## In4TeSeS2 (P3m1)
LDA results
mixing energy relative to In<sub>2</sub>SeS and In<sub>2</sub>TeS in the P3m1 structure: 4.787 meV/atom